Within r2SCAN, Hf₂Ni₃IrSi₄ in P4̄m2 is found to have a distance between the nearest nickel and silicon atoms of 2.19 Å, a distance between the nearest iridium and silicon atoms of 2.35 Å and a distance between the nearest hafnium and silicon atoms of 2.83 Å. Within r2SCAN+rVV10, LiCeBr₅ in C2/c is found to have a distance between the nearest lithium and bromine atoms of 2.53 Å and a distance between the nearest cerium and bromine atoms of 2.74 Å. platinum ditelluride in Pnma was studied in r2SCAN+rVV10, where its distance between the nearest platinum and tellurium atoms equals 2.68 Å. Within r2SCAN, Ti4AuGaC2 in P-6m2 is found to have a distance between the nearest titanium and carbon atoms of 2.11 Å, a distance between the nearest titanium and gallium atoms of 2.82 Å and a distance between the nearest titanium and gold atoms of 2.86 Å. Within r2SCAN+U, YUSi2O8 in I-4m2 is found to have a distance between the nearest silicon and oxygen atoms of 1.63 Å, a distance between the nearest uranium and oxygen atoms of 2.23 Å and a distance between the nearest yttrium and oxygen atoms of 2.27 Å. Li₂SbBr₆ in Pnnm was studied in r2SCAN+rVV10, where its distance between the nearest lithium and bromine atoms equals 2.66 Å and its distance between the nearest antimony and bromine atoms equals 2.69 Å. Within r2SCAN+rVV10, Sr₂Ge₂Sb in P4/mbm is found to have a first-neighbor distance r(Ge–Ge) of 2.51 Å, a distance between the nearest germanium and antimony atoms of 3.11 Å and a distance between the nearest strontium and germanium atoms of 3.22 Å. Within r2SCAN, Tb₅NiPb₃ in P6₃/mcm is found to have a distance between the nearest terbium and nickel atoms of 2.75 Å and a distance between the nearest terbium and lead atoms of 3.18 Å. ScMgPtGa in F4̄3m was studied in r2SCAN, where its distance between the nearest magnesium and platinum atoms equals 2.82 Å, its distance between the nearest scandium and gallium atoms equals 2.82 Å and its distance between the nearest scandium and platinum atoms equals 2.82 Å. Within r2SCAN+rVV10, C₁₀H₆Br₂Cl₂CuF₂N₂ in P2₁/c is found to have a distance between the nearest carbon and hydrogen atoms of 1.08 Å, a distance between the nearest carbon and nitrogen atoms of 1.33 Å, a distance between the nearest carbon and fluorine atoms of 1.34 Å, a distance between the nearest carbon and bromine atoms of 1.89 Å, a distance between the nearest copper and nitrogen atoms of 1.98 Å and a distance between the nearest copper and chlorine atoms of 2.27 Å. CuCoCr₄S₈ in F4̄3m was studied in r2SCAN, where its distance between the nearest cobalt and sulfur atoms equals 2.25 Å, its distance between the nearest copper and sulfur atoms equals 2.26 Å and its distance between the nearest chromium and sulfur atoms equals 2.38 Å. Within r2SCAN+rVV10, Ba₃SrNi in Cc is found to have a distance between the nearest barium and nickel atoms of 2.98 Å and a distance between the nearest strontium and nickel atoms of 3.00 Å. La2FeAuC in P4/mmm was studied in r2SCAN, where its distance between the nearest iron and carbon atoms equals 1.89 Å, its distance between the nearest lanthanum and carbon atoms equals 2.68 Å and its distance between the nearest lanthanum and gold atoms equals 3.28 Å. Within r2SCAN+rVV10, Tl2LaInCl6 in P21/c is found to have a distance between the nearest lanthanum and chlorine atoms of 2.78 Å, a distance between the nearest thallium and chlorine atoms of 3.09 Å and a distance between the nearest indium and chlorine atoms of 3.10 Å. Ba₈RhPt₃ in R3̄m was studied in r2SCAN+rVV10, where its distance between the nearest barium and rhodium atoms equals 3.05 Å and its distance between the nearest barium and platinum atoms equals 3.10 Å. Within r2SCAN, Nb₆RuZn in Pm3̄ is found to have a first-neighbor distance r(Nb–Nb) of 2.52 Å, a distance between the nearest niobium and ruthenium atoms of 2.86 Å and a distance between the nearest niobium and zinc atoms of 2.88 Å. CmPo₂O₅Br in I4/mmm was studied in r2SCAN, where its distance between the nearest polonium and oxygen atoms equals 2.00 Å, its shortest Cm–O bond length equals 2.61 Å and its distance between the nearest polonium and bromine atoms equals 3.46 Å. alpha-ferrous sulfate in Cmcm was studied in r2SCAN+U, where its distance between the nearest sulfur and oxygen atoms equals 1.46 Å and its distance between the nearest iron and oxygen atoms equals 2.05 Å. Within r2SCAN+rVV10, K₂MoOS₃ in Pnma is found to have a distance between the nearest molybdenum and oxygen atoms of 1.74 Å, a distance between the nearest molybdenum and sulfur atoms of 2.20 Å, a distance between the nearest potassium and oxygen atoms of 2.83 Å and a distance between the nearest potassium and sulfur atoms of 3.15 Å. Within r2SCAN, WCo5Al4 in P4/mmm is found to have a distance between the nearest cobalt and aluminum atoms of 2.45 Å and a distance between the nearest tungsten and cobalt atoms of 2.61 Å. MnNiAu in Cmcm was studied in r2SCAN, where its distance between the nearest manganese and nickel atoms equals 2.54 Å and its distance between the nearest nickel and gold atoms equals 2.64 Å. thallium triiodide in R3̄m was studied in r2SCAN+rVV10, where its first-neighbor distance r(I–I) equals 2.92 Å and its distance between the nearest thallium and iodine atoms equals 3.42 Å. Ti₂Pt₃Si₄ in Cmce was studied in r2SCAN, where its distance between the nearest platinum and silicon atoms equals 2.39 Å and its distance between the nearest titanium and silicon atoms equals 2.78 Å. AgAs3S5 in C2/m was studied in r2SCAN, where its distance between the nearest arsenic and sulfur atoms equals 2.20 Å and its distance between the nearest silver and sulfur atoms equals 2.49 Å.